First-principles data

HSE predicts that B19 MoRh (r2SCAN-optimized geometry with lattice parameters b < a < c) (remark: the lattice has imaginary phonons at 295 K in one or more functionals) has a mean Fermi velocity of 7.47 ×10⁵ m/s.
r²SCAN predicts that bcc Mo bicrystal with an asymmetric Σ17 61.9° boundary, (1 -5 5)/(-7 -1 1), containing interstitial O (site 1 of 60, sorted from most to least stable with an ML potential, 0.71 solute atoms nm⁻²) (remark: not checked against measurements; the solute changed the boundary's structure) has a segregation energy from its most stable site in bulk Mo (negative if bound) of -2.35 eV.
HSE06-D3(BJ)//r2SCAN+rVV10 gives the reaction O-H* + Ru(EtCp)(dmpd) → O-Ru(EtCp)* + Hdmpd (Ru(EtCp)(dmpd) = (2,4-dimethylpentadienyl)(ethylcyclopentadienyl)ruthenium) at a full inhibitor layer of bis(dimethylamino)dimethylsilane (bound by SiMe2(NMe2)2 + H* → SiC4H12N* + C2H7N; 2.1 per nm²) on a-SiO2 (4.1 OH/nm²) (lateral cell area: 1.45 nm²) (remark: not checked against measurements; one patch of a glass that a learned potential made; the slab has a lower form) a transition-state energy (relative to the separated reactants) of 0.52 eV, an activation barrier (from the adsorbed state) of 1.38 eV, a shift of the transition-state energy by the inhibitor (inhibited less uninhibited surface, each at its best site) of 1.07 eV, a reaction energy (from the separated reactants to the adsorbed products) of 0.40 eV and a reaction energy (from the separated reactants to the separated products) of 1.69 eV.
HSE06-D3(BJ)//r2SCAN+rVV10 gives the reaction Ru(tmm)(CO)3 → Ru(tmm)(CO)2* + CO (Ru(tmm)(CO)3 = tricarbonyl(trimethylenemethane)ruthenium) at a full inhibitor layer of acetic acid (bound by AcOH + OH* → C2H3O2* + H2O; 3.4 per nm²), less one molecule per cell, on native oxide of tungsten, modeled as amorphous WO3 with 4.1 OH per nm² (lateral cell area: 1.46 nm²) (remark: not checked against measurements; from a constrained structure, not a true saddle; one patch of a glass that a learned potential made) a transition-state energy (relative to the separated reactants) of 1.21 eV, an activation barrier (from the adsorbed state) of 2.11 eV and a shift of the transition-state energy by the inhibitor (inhibited less uninhibited surface, each at its best site) of 0.16 eV.
scalar-relativistic r2SCAN predicts that an isolated pair of neutral B and Cr atoms (lowest electronic state found, spin-unrestricted) has a net number of unpaired spins (0.1 Å apart) of 1, a net number of unpaired spins (0.125 Å apart) of 1, a net number of unpaired spins (0.15 Å apart) of 1, a net number of unpaired spins (0.2 Å apart) of 1, a net number of unpaired spins (0.25 Å apart) of 1 and a net number of unpaired spins (0.3 Å apart) of 1.
HSE06 on r2SCAN+rVV10 geometries predicts that an interstitial O at the 180° domain wall on (010) in polar orthorhombic (Pca21) HfO2 (sign-flipped tetragonal distortion, zero polar-layer shift, Pbca-like at the wall, q = -2, defect at x = 0, y = 0, z = 0.5 of the nonpolar parent cell, areal density 1/(53 Å²) on the wall) (remark: not checked against measurements; the defect partly reverses its neighbours; the defect changes its form as the wall passes; uncorrected for its images' field, which can attract the wall) has a size of its energy difference between the two domains of 0.000 eV.
HSE06 ΔSCF on r2SCAN+rVV10 geometries gives an O atom (in C5H7O2; bonded to C, and to Zn of the surface; one of 2 alike) of reacted acetylacetone (enol) (split into C5H7O2 (on Zn) and H (on O)) on hydroxylated (0001) surface of wurtzite ZnO with 5.6 bridging OH groups per nm² (θ = 0.92 nm⁻²) (remark: the slab has an unscreened polarization field; the slab's own field lowers the top's lines by roughly 0.2 eV against the substrate's; other products may be lower) a core-level O 1s binding energy (from the vacuum level of the adsorbate-free surface, calibrated to one measured line) of 534.91 eV and a core-level O 1s binding-energy shift (relative to the substrate's own line) of 1.80 eV.
r2SCAN+rVV10 predicts that the reaction Ta-O + H2 → Ta-H + H-O of one molecule with one Ta-O bond in a-Ta2O5 (for one 1.92 Å Ta–O bond chosen for its low-energy transition state, attacked Ta coordinated by 5 O, leaving O by 2 Ta, Ta–O–Ta angle 132°) (remark: barely checked against measurements; a learned potential made the glass; probably about 0.2 eV too low, to judge by coupled cluster on molecules; the search is unsure in glasses with a metal; reducing the cations instead may be far more favourable; the attacked bond doesn't fully break) has a transition-state energy (relative to the free gas and the empty glass) of 1.01 eV and an activation barrier (from the molecule's lowest state beside the bond) of 0.89 eV.
RPBE//rev-vdW-DF2 gives the reaction CH3N(C)CH2* → CH3N(C)CH* + H* on W(110) (remark: not checked against measurements) a reaction energy (each species adsorbed separately) of -0.40 eV.
r2SCAN+rVV10 gives NEt3 adsorbed on β-Si3N4(0001) with 6.0 NH2 and 6.0 NH per nm² (coverage 0.67 per nm², intact) a deformation energy of the surface of 0.01 eV, a deformation energy of the adsorbate of 0.02 eV, an interaction energy of the deformed adsorbate and surface of -0.60 eV and a nonlocal dispersion term of the adsorption energy of -0.37 eV.
r2SCAN+rVV10 predicts that the reaction Y-O + H2O → Y-OH + H-O of one molecule with one Y-O bond in a-Y2Si2O7 (at one representative 2.31 Å Y–O bond, attacked Y coordinated by 7 O, leaving O by 1 Si and 2 Y at 87° and 127° to that bond) (remark: barely checked against measurements; a learned potential made the glass; other bonds change too; probably about 0.2 eV too low, to judge by coupled cluster on molecules; the search is unsure in glasses with a metal; the highest of 2 saddles; the H passes by way of another atom; the attacked bond doesn't fully break) has a transition-state energy (relative to the free gas and the empty glass) of 0.53 eV.
ωB97M-V//ωB97X-D3(BJ) predicts that gaseous CFCl2 (name: dichlorofluoromethyl radical) has a C 2p share of the orbital emptied by vertical ionization of 42 %, a Cl 3p share of the orbital emptied by vertical ionization of 34 %, a F 2p share of the orbital emptied by vertical ionization of 9 %, a C 2s share of the orbital emptied by vertical ionization of 9 %, a share of the orbital emptied by vertical ionization that lies outside the free atoms' occupied shells of 5 % and a root-mean-square radius of the orbital emptied by vertical ionization of 1.6 Å.
LDA gives Y-doped tetragonal (P42/nmc) Hf0.5Zr0.5O2 with Y on 6.25% of cation sites and compensating vacancies on 1.56% of O sites (in-plane lattice fixed to the polar phase's (111) plane at -3% biaxial strain, most stable orientation of this phase, one Hf15Zr15Y2O63 special quasirandom structure) (remark: not checked against measurements; the tetragonal cell is distorted, and is tetragonal only on average) a theoretical band gap (counting any defect levels) of 4.09 eV.
r2SCAN-D4/SMD//B3LYP-D4 gives the process Si(OH)(NH2)2(OSiH3) + H2O → Si(OH)2(NH2)2 + SiH3(OH) in the aqueous phase (1 M undissociated species in pure water, implicit solvent only) (remark: checked against only a few measurements) a Gibbs energy of reaction at 25 °C of 6.1 kJ/mol.
optB88-vdW//rev-vdW-DF2 gives Ti(C2H5)Cl3 on Al-terminated Al3Ti(110) (remark: the same calculation in rev-vdW-DF2 missed its lab check) a formation energy (against Ti(s), CH4(g), HCl(g) and H2(g)) of -4.74 eV.
rev-vdW-DF2//r2SCAN+rVV10 predicts that the reaction [C2H5O]* + MoO2Cl2 → Cl* + [C2H5O]MoO2Cl at a full inhibitor layer of ethanol (bound by EtOH + OH* → C2H5O* + H2O; 5.4 per nm²) on a-Al2O3 (7.2 OH/nm²) (lateral cell area: 1.11 nm²) (remark: not checked against measurements; an unconfirmed saddle; one patch of a glass that a learned potential made; the slab has a lower form) has a transition-state energy (relative to the separated reactants) of -0.42 eV and an activation barrier (from the adsorbed state) of 0.23 eV.
r²SCAN predicts that the N-C pair (N_O–C_O) in m-ZrO2 (+1 charge state, on the oxygen site with 3 zirconium neighbors between 2.05 and 2.16 Å) has a Bader charge of Zr (one atom 2.0 Å from the defect's centre) of 2.47 e, a Bader charge of O (mean over 2 atoms 2.6 Å from the defect's centre) of -1.33 e, a Bader charge of Zr (one atom 2.6 Å from the defect's centre) of 2.55 e, a Bader charge of Zr (one atom 2.7 Å from the defect's centre) of 2.62 e, a Bader charge of O (one atom 2.8 Å from the defect's centre) of -1.27 e and a Bader charge of O (one atom 2.9 Å from the defect's centre) of -1.36 e.
HSE gives F_i in a-In-Ga-Zn-O (In:Ga:Zn = 3:1:1) (at a site where it rests at charge -1 as a fluoride ion, with F bonded to Zn at 2.13 Å, In at 2.21 Å, Ga at 2.24 Å, Fermi level at the conduction band minimum, against ½F2) (remark: a learned potential made the glass; not checked against measurements; one site in one model) a formation energy (charge -1) of -2.87 eV.
ωB97X-D3(BJ) gives gaseous SiFCl (name: chlorofluorosilylene) a zero-point energy of 0.103 eV.
vdW-DF2 gives AlCl3 on the bare ZrN(100) surface (molecular adsorption, coverage 0.73 nm⁻²) (remark: the same calculation in r2SCAN+rVV10 missed its lab check; counts from the monomer, though the vapour can be largely dimers) an adsorption energy (negative if bound) of -2.78 eV.
DD-PBE0 on HSE06 geometries predicts that the Pt-N pair (Pt_Si–N_Si) in c-Si (charge 0, spin 1/2, about C1 symmetry, nucleus: Si with 4 Si at 2.35 to 2.37 Å, 3.83 Å from the atom with the most spin) (remark: this charge is never the stable one; the isotropic part lacks core polarization) has an isotropic ²⁹Si hyperfine coupling a of -37.1 MHz and an axial ²⁹Si hyperfine coupling b (A∥ = a + 2b) of -4.28 MHz.
r2SCAN+rVV10//rev-vdW-DF2 predicts that the sublimation 2 WOCl4(s) → W2Cl8O2(g) (chain structure, space group I4, 1 formula unit per primitive cell) (remark: the same calculation in rev-vdW-DF2 missed its lab check on differences between like compounds) has a static sublimation energy (no vibrations) of 183.3 kJ/mol and a sublimation enthalpy at 298 K of 178.3 kJ/mol.
ωB97X-D3(BJ) predicts that gaseous NbF4Cl (name: chlorotetrafluoroniobium) has a largest F-Nb-F angle of 170 degrees.
r2SCAN+rVV10 predicts that polar Pca2₁ ZrO2 with cation-site fractions of 12.5% Gd and 12.5% Ta (zero stress, single Zr24Gd4Ta4O64 SQS, single domain, axis 1 ∥ long axis, axis 3 ∥ P (fluorite reference)) (remark: not checked against measurements) has a piezoelectric constant e33 of -2.14 C/m², a piezoelectric constant e31 of -2.20 C/m², a piezoelectric constant e32 of -2.06 C/m², a piezoelectric constant e15 of -0.31 C/m² and a piezoelectric constant e24 of 0.79 C/m².